[SCAN+rVV10] K2LiScCl6 (I4/m), Ba substituting for K, 1 in 10 (remark: doubtful: it includes the strain energy of another functional's geometry): substitution energy = -0.61 eV
[PBEsol] zinc orthosilicate-V, Mn substitutional on Si, 1 of 4 replaced: substitution energy = 4.32 eV
[r²SCAN+rVV10] tetragonal Nb4CuSi (P4/mcc), Pd substitutional on Cu, 1 of 8 replaced: substitution energy = -0.27 eV
[PBEsol] rhombohedral CaCrF6 (R-3), Zn substitutional on Ca, 1 of 4 replaced: substitution energy = 5.48 eV
[PET-OMAD-S (machine-learned potential)] orthorhombic AgAl (Fmm2), Cu substitutional on Ag (site 2 of 4), 1 of 12 replaced: substitution energy = -0.01 eV
[r2SCAN] triclinic Mg3In2Sn3 (P-1), Bi substitutional on Sn (next to 4 In, 6 Mg and 2 Sn), 1 of 12 replaced (remark: doubtful: it relaxed to a cell whose proportions differ from the given one's by over 8%): substitution energy = 0.01 eV
[GAM] orthorhombic BaCa2Au2 (Cmc21), Sr substitutional on Ba, 1 of 6 replaced (remark: doubtful: it includes the strain energy of another functional's geometry): substitution energy = 0.03 eV
[r²SCAN+rVV10+SOC] rhombohedral Mg4Zn3 (R-3), Cu substitutional on Mg (next to 8 Mg and 6 Zn), 1 of 16 replaced: substitution energy = -0.26 eV
[r2SCAN] orthorhombic Ag3SbTe4 (Pmn21), Hf substitutional on Sb, 1 of 4 replaced: substitution energy = -1.93 eV
[PBEsol] orthorhombic Mn2Zn5Ga (Pbam), In substitutional on Ga, 1 of 4 replaced: substitution energy = 0.83 eV
[PBEsol] hexagonal Ti4InGeN2 (P-6m2), O substitutional on N, 1 of 8 replaced: substitution energy = -0.86 eV
[r²SCAN+D3(BJ)] monoclinic Cu2HgSiS3Te (Cm), Sb substitutional on Si, 1 of 4 replaced (remark: doubtful: it includes the strain energy of another functional's geometry): substitution energy = 1.91 eV
[r²SCAN+SOC] Zr5InPb3 (P63/mcm), Sc substituting for Zr (7-fold site), 1 in 20 (remark: doubtful: it includes the strain energy of another functional's geometry): substitution energy = -0.20 eV
[PET-OMAD-S (machine-learned potential)] ZrRhAl2 (P4/mmm), Ga substituting for Al, 1 in 16: substitution energy = 0.23 eV
[vdW-DF-cx] monoclinic CsKPb2Bi2 (Cm), As substitutional on Bi, 1 of 12 replaced (remark: doubtful: it includes the strain energy of another functional's geometry): substitution energy = 0.10 eV
[LAK] L12 TiPd3, Pt substitutional on Ti, 1 of 8 replaced (remark: doubtful: it includes the strain energy of another functional's geometry): substitution energy = 1.38 eV
[HSE06] tetragonal zinc cobaltite (ZnCo2O4) (I41/amd), Cd substitutional on Co, 1 of 8 replaced (remark: doubtful: it includes the strain energy of another functional's geometry): substitution energy = 4.32 eV
[PBEsol] monoclinic Ti3Pt4Si4 (C2/m), As substitutional on Si (next to 6 Pt and 3 Ti), 1 of 12 replaced: substitution energy = 1.49 eV
[PET-OMat-S (machine-learned potential)] C54 titanium disilicide, Ru substitutional on Si, 1 of 24 replaced: substitution energy = 0.93 eV
[AM05] delta-Pd2Al3 (P-3m1), Zn substituting for Pd, 1 in 18 (remark: doubtful: it includes the strain energy of another functional's geometry): substitution energy = 1.83 eV
[PET-OMat-S (machine-learned potential)] tetragonal Li2TlI3 (P-4m2), Cd substitutional on Tl, 1 of 4 replaced: substitution energy = 1.52 eV
[HSE06] monoclinic Ge6SSeTe4 (Pm), Cu substitutional on Ge (next to 1 S and 5 Te), 1 of 24 replaced (remark: doubtful: this method may have relaxed the cell to another structure than the given one): substitution energy = 0.01 eV
[LDA] monoclinic Zn5S2SeTe2 (Cm), Cl substitutional on S (site 1 of 2), 1 of 6 replaced (remark: doubtful: it includes the strain energy of another functional's geometry): substitution energy = 1.56 eV
[PBEsol] hexagonal La10Ge3As3 (P-62m), Pb substitutional on Ge, 1 of 6 replaced: substitution energy = 0.54 eV
[HSE06] orthorhombic YAlGeO5 (Pbam), In substitutional on Al, 1 of 4 replaced (remark: doubtful: it includes the strain energy of another functional's geometry): substitution energy = 5.34 eV
[r²SCAN+SOC] K2Mo3As3 (P-6m2), V substituting for Mo (site 2 of 2), 1 in 12 (remark: doubtful: it includes the strain energy of another functional's geometry): substitution energy = -0.23 eV
[HSE06] trigonal Mg3CuAl3Ge2 (P31m), Ni substitutional on Ge, 1 of 6 replaced: substitution energy = -0.39 eV
[r²SCAN+rVV10] pyrite-type PbO2 (Pa-3), Sc substituting for Pb, 1 in 8: substitution energy = -5.18 eV
[PBEsol] Al6AsP5 (Cm), Si substituting for P (site 2 of 3), 1 in 15: substitution energy = 2.63 eV
[LDA] monoclinic HfSnSSe3 (P2/m), Sb substitutional on Sn (next to 2 S and 4 Se), 1 of 4 replaced (remark: doubtful: it includes the strain energy of another functional's geometry): substitution energy = 0.39 eV
[PBEsol] cubic Laves phase NbCo2, Cd substitutional on Nb, 1 of 8 replaced (remark: doubtful: the cells may be in different spin or electronic states, so their differences needn't come from the stated change): substitution energy = 1.00 eV
[r²SCAN+rVV10] Mn2CoO6, Fe substitutional on Mn in a sheet, 1 of 8 replaced: substitution energy = 1.98 eV